Simulation summary

Ag5VS4F2 (Amm2)
functional: r2SCAN+SOC
remark: The undoped crystal's own electrons and holes change the coefficient by 10 μV/K or more up to 10¹⁹ per cm³ at 600 K and up to 10²⁰ at 900 K, and the second set's often at heavier doping and lower temperature too. Those values hang on the gap, and on giving electrons and holes the same relaxation time. r2SCAN usually makes a gap too narrow. HSE06 gives these bands a gap of 1.10 eV
S (undoped, τ ∝ 1/DOS, 300 K): -554 μV/K
S (undoped, τ ∝ 1/DOS, 600 K): -287 μV/K
S (undoped, τ ∝ 1/DOS, 900 K): -191 μV/K

tetragonal RhTaO4 (I4_1md, no. 109)
functional: r2SCAN+SOC
remark: The undoped crystal's own electrons and holes change the coefficient by 10 μV/K or more up to 10¹⁸ per cm³ at 900 K, and the second set's often at heavier doping and lower temperature too. Those values hang on the gap, and on giving electrons and holes the same relaxation time. r2SCAN usually makes a gap too narrow. HSE06 gives these bands a gap of 2.72 eV
S (undoped, τ ∝ 1/DOS, 600 K): 470 μV/K
S (undoped, τ ∝ 1/DOS, 900 K): 318 μV/K

monoclinic AgZnInTe3 (Cm, no. 8)
functional: HSE06+SOC
S (undoped, τ ∝ 1/DOS, 600 K): -729 μV/K
S (undoped, τ ∝ 1/DOS, 900 K): -488 μV/K

tetragonal Ga2GeSe (I-42d, no. 122)
functional: r2SCAN+SOC
remark: The undoped crystal's own electrons and holes change the coefficient by 10 μV/K or more up to 10¹⁸ per cm³ at 900 K, and the second set's often at heavier doping and lower temperature too. Those values hang on the gap, and on giving electrons and holes the same relaxation time. r2SCAN usually makes a gap too narrow. HSE06 gives these bands a gap of 1.14 eV
S (undoped, τ ∝ 1/DOS, 600 K): -582 μV/K
S (undoped, τ ∝ 1/DOS, 900 K): -367 μV/K

Ca2AgTaO6 (P21/m)
functional: r2SCAN+SOC
remark: The undoped crystal's own electrons and holes change the coefficient by 10 μV/K or more up to 10¹⁸ per cm³ at 600 K and up to 10¹⁹ at 900 K, and the second set's often at heavier doping and lower temperature too. Those values, of which some even have their sign reversed, hang on the gap, and on giving electrons and holes the same relaxation time. r2SCAN usually makes a gap too narrow. HSE06 gives these bands a gap of 1.67 eV
S (undoped, τ ∝ 1/DOS, 600 K): -501 μV/K
S (undoped, τ ∝ 1/DOS, 900 K): -395 μV/K

Ag2HgSiTeS3 (Cm)
functional: HSE06+SOC
S (undoped, τ ∝ 1/DOS, 600 K): -912 μV/K
S (undoped, τ ∝ 1/DOS, 900 K): -608 μV/K

monoclinic LaCuSe2 (P2_1/c, no. 14)
functional: HSE06+SOC
S (undoped, τ ∝ 1/DOS, 900 K): -93 μV/K

monoclinic Y3NTe3 (P2_1/c, no. 14)
functional: HSE06+SOC
S (undoped, τ ∝ 1/DOS, 900 K): 834 μV/K

orthorhombic HgSnS (Cmcm, no. 63)
functional: r2SCAN+SOC
remark: The undoped crystal's own electrons and holes change the coefficient by 10 μV/K or more up to 10²⁰ per cm³ at 300 K, up to 10²⁰ at 600 K and up to 10²⁰ at 900 K, and the second set's often at heavier doping and lower temperature too. Those values, of which some even have their sign reversed, hang on the overlap, and on giving electrons and holes the same relaxation time. r2SCAN can close a real gap. HSE06 gives these bands no gap
S (undoped, τ ∝ 1/DOS, 300 K): 28 μV/K
S (undoped, τ ∝ 1/DOS, 600 K): 28 μV/K
S (undoped, τ ∝ 1/DOS, 900 K): 17 μV/K

orthorhombic Ca2MgAs2 (Cmc2_1, no. 36)
functional: HSE06+SOC
S (undoped, τ ∝ 1/DOS, 900 K): -836 μV/K

Ag2GeP2 (I-42d)
functional: r2SCAN+SOC
remark: The undoped crystal's own electrons and holes change the coefficient by 10 μV/K or more up to 10¹⁹ per cm³ at 300 K, up to 10¹⁹ at 600 K and up to 10²⁰ at 900 K, and the second set's often at heavier doping and lower temperature too. Those values, of which some even have their sign reversed, hang on the overlap, and on giving electrons and holes the same relaxation time. r2SCAN can close a real gap. HSE06 gives these bands a gap of 0.19 eV
S (undoped, τ ∝ 1/DOS, 300 K): 24 μV/K
S (undoped, τ ∝ 1/DOS, 600 K): 2 μV/K
S (undoped, τ ∝ 1/DOS, 900 K): -12 μV/K

tetragonal Cu2BeSiTe4 (I-42m, no. 121)
functional: HSE06+SOC
S (undoped, τ ∝ 1/DOS, 300 K): 280 μV/K
S (undoped, τ ∝ 1/DOS, 600 K): -2 μV/K
S (undoped, τ ∝ 1/DOS, 900 K): -26 μV/K